Computed values

According to r2SCAN molecular dynamics, the recoil ejection of Hf from the surface of a-HfO2 with 6.7 OH nm⁻² (Hf atom 4.27 Å below the topmost atom, with 7 Hf-O bonds to the surface, 27.55 eV recoil along the outward surface normal, 1.19 nm² cell, 0 K, single trajectory) (remark: a learned potential made the glass) has a potential energy change at 10.3 fs of 1.86 eV, a potential energy change at 19.3 fs of 3.69 eV, a potential energy change at 29.8 fs of 5.16 eV, a potential energy change at 40.3 fs of 6.57 eV, a potential energy change at 52.3 fs of 8.61 eV and a potential energy change at 65.8 fs of 11.06 eV.